{"compound": "WS2", "space_group": "P6_3/mmc, no. 194", "method": "PBE+D3(BJ)", "εs": 12}
{"compound": "BaCaTi2O6", "space_group": "Pmm2, no. 25", "method": "DFT (PBE)", "εs": 40}